Calculated properties

At the DFT-r2SCAN level, an O atom (bonded to 2 In and 2 Zn; 3.64 Å from the defect) at an O vacancy holding one H (charge +1; as H on metal; the missing O was bonded to 1 Ga and 2 Zn; nearest metals Ga at 1.5 Å, Zn at 2.0 Å, Zn at 2.6 Å, Ga at 2.9 Å and Ga at 2.9 Å) in amorphous InGaZnO4 (cooled at 3 K/ps) (remark: such values missed their lab check; a learned potential made the glass; includes a lasting rearrangement of the glass) shows a quadrupole coupling C_Q of ¹⁷O of -2.08 MHz and a field-gradient asymmetry η of 0.56.